First-principles data

(101) surface of α-cristobalite SiO2 with 4.9 Q³ silanols/nm², band of the Hf-O stretch of OH bonded to Hf (mixed with the bend of OH bonded to Hf; the 2nd highest in wavenumber of 3 such; one mode per cell) at the reacting site before the step Hf-O-H* + AlMe3 → Hf-O-AlMe2* + CH4 (earlier: HfCl4 binds at O-H and loses Cl as HCl, then H2O replaces the grafted group's Cl with OH, releasing HCl (three times)), 1.6 nm² cell
functional: rev-vdW-DF2
mean length of the bonds involved in the stretch: 1.998 Å